Calculated properties

Task: estimate the r²SCAN+rVV10 result for triclinic Ta<sub>2</sub>MnS<sub>6</sub> in P-1.
Answer: electron mass (at 3° from a) 0.61 m_e, electron mass (at 5° from b) 1.0 m_e and electron mass (at 4° from the normal to the ab plane) 11 m_e